When the reaction O-H* + GaCl3 → O-GaCl2* + HCl at a full inhibitor layer of aniline (bound by aniline + OH* → C6H6N* + H2O; 4.2 per nm²) on a-HfO₂ with a surface OH coverage of 6.7 per nm² (1.19 nm² surface unit cell, gas-phase pressure of 10 Pa) is calculated with transition-state theory on optB88-vdW//r2SCAN+rVV10 (remark: not checked against measurements; one patch of a glass that a learned potential made; with estimated vibrations), the log10 of the net rate per site in s⁻¹ at 150 °C, for this reaction in the absence of competing ones is -7.0, the log10 of the net rate per site in s⁻¹ at 250 °C, for this reaction in the absence of competing ones is -5.9 and the log10 of the net rate per site in s⁻¹ at 350 °C, for this reaction in the absence of competing ones is -5.1.